Within r2SCAN on r2SCAN+rVV10 geometries, reacted GeF4 (split into F3GeHO (with OH from the slab, with no bond to the surface) and F (on Si)) on (101) surface of α-cristobalite SiO$_2$ with a single-silanol density of 4.9 nm⁻² (coverage 0.61 per nm²) (remark: other products may be lower) is found to have an adsorbate-induced VL shift vs. the surface before adsorption of 0.40 eV.
The reaction MoF6 → MoF5* + F* at a full inhibitor layer of acetic acid (bound by AcOH + OH* → C2H3O2* + H2O; 5.4 per nm²), less one molecule per cell, on amorphous Al2O3 with 7.2 OH per nm² (1.11 nm² cell) was studied in r2SCAN+rVV10 (remark: one patch of a glass that a learned potential made; the reference layer relaxed to a lower form; the slab has a lower form), where its interatomic distance between the reacting molybdenum and oxygen atoms at the transition state equals 2.08 angstrom, its interatomic distance between the reacting fluorine and aluminum atoms at the transition state equals 1.87 angstrom and its interatomic distance between the reacting molybdenum and fluorine atoms at the transition state equals 2.62 angstrom.
Within r2SCAN with HSE06 band edges, the point defect C$_\text{i}$ in GaAs (remark: a lower state may be missing) is found to have a maximum stable charge state, q$_{max}$ of 1 e and a q$_{min}$ (lowest stable charge state) of -1 e.
A surface O atom (bonded to H and Ga, and to Sn of the adsorbate; 0.8 Å below the adsorbate-free surface's top heavy atom) beside reacted Sn(NMe2)4 (turned into C8H25N4Sn (with H from the slab, on Ga and O)) on amorphous InGaZnO$_4$ surface with OH at an areal density of 6.9 nm⁻² (coverage 0.86 per nm²) was studied in r2SCAN ΔSCF on r2SCAN+rVV10 geometries (remark: its lab check passed, but had no case like this; one small patch, and a learned potential made the glass; the surface is metastable, as it has a lower form; other products may be lower), where its BE(O 1s) relative to E$_{vac}$ of the surface prior to adsorption (single-line experimental calibration) equals 537.01 eV, its O 1s CLS relative to the substrate component equals 2.46 eV, its initial-state O 1s chemical shift referenced to the substrate signal equals 1.47 eV and its O 1s final-state shift vs. the substrate line equals 0.99 eV.
Within r2SCAN-D4/SMD//B3LYP-D4, the Si–O bond-breaking reaction between HF and SiH$_3$-OH with participation of H$_3$O⁺ under aqueous conditions (3 further explicit waters, etchant at 1 mol/L, its parts already together, associative path) (remark: this method missed its lab check) is found to have a Gibbs energy of activation at 25 °C taken as the largest increase from the reactants or any preceding minimum of 44.3 kJ/mol and a log₁₀(k$_{TST}$/s⁻¹) per bond (25 °C, [preassociated etchant] = 1 M) of 5.0.
Within LAK on r2SCAN geometries, an H atom (neighbours Ga at 1.61 Å (which has 5 O); nearest O at 2.51 and 2.71 Å) at interstitial H (charge -1; as H on metal; nearest metals Ga at 1.6 Å, Ga at 2.6 Å, Ga at 3.1 Å, Ga at 3.2 Å and Ga at 3.3 Å) in amorphous In-Ga mixed oxide with a molar In-to-Ga ratio of 1:5 (remark: such values missed their lab check, which had only other elements; a learned potential made the glass; usually not the lowest form at this charge) is found to have a NQCC C_Q for ²H of 0.063 MHz and a quadrupolar asymmetry of 0.07.
The reaction [C5H3N]H* + RuO4 → [C5H3N]ORuO2(OH)* at a full inhibitor layer of pyridine (bound by pyridine → C5H4N* + ½ H2; 4.7 per nm²) on pristine Cu(111) (1.48 nm² cell, gas at 10 Pa) was studied in transition-state theory on r2SCAN+rVV10 (remark: not checked against measurements; with estimated vibrations), where its log10(r$_{net}$ / s⁻¹) per site at 150 °C, competing reactions neglected equals -8.9, its log10(r$_{net}$ / s⁻¹) per site at 250 °C, competing reactions neglected equals -4.7 and its log10(r$_{net}$ / s⁻¹) per site at 350 °C, competing reactions neglected equals -2.2.
YAgPb [P$\bar{6}$2m, No. 189] (r2SCAN structure) was studied in DFT-r2SCAN, where its average Fermi velocity equals 3.63 ×10⁵ m/s.